HfZrO<sub>4</sub> (space group No. 7), Ta replacing Hf complexed with Al replacing Hf (Ta<sub>Hf</sub>–Al<sub>Hf</sub>), polar orthorhombic phase, Hf and Zr in alternate (001) planes, charge -1, spin 1/2, about C1 symmetry, nucleus: O with 1 Ta at 2.04 Å, 1 Zr at 2.12 Å and 1 Hf at 2.16 Å, 2.04 Å from the atom with the most spin
functional: DFT-HSE06
net p spin on the atom (in its PAW sphere): 0.003 electrons

zircon-type HfSiO<sub>4</sub>, B replacing Si complexed with Al replacing Si (B<sub>Si</sub>–Al<sub>Si</sub>), charge -1, spin 1/2, about Cs symmetry, nucleus: O with 1 B at 1.45 Å and 2 Hf at 2.13 to 2.25 Å, 2.5 Å from the atom with the most spin, mean of 2 alike
functional: DFT-HSE06
net p spin on the atom (in its PAW sphere): 0.038 electrons

α-Al<sub>2</sub>O<sub>3</sub>, Al vacancy complexed with C replacing Al (V<sub>Al</sub>–C<sub>Al</sub>), charge +3, spin 5/2, about C1 symmetry, nucleus: O with 4 Al at 1.87 to 1.98 Å, 9.23 Å from the atom with the most spin
functional: DFT-HSE06
net p spin on the atom (in its PAW sphere): 0.127 electrons

h-BN (space group No. 194), N vacancy complexed with Mg replacing B (V<sub>N</sub>–Mg<sub>B</sub>), at the measured lattice, charge -1, spin 1/2, about Cs symmetry, nucleus: N with 3 B at 1.44 to 1.45 Å, 3.48 Å from the atom with the most spin, mean of 2 alike
functional: DFT-HSE06
net p spin on the atom (in its PAW sphere): 0.006 electrons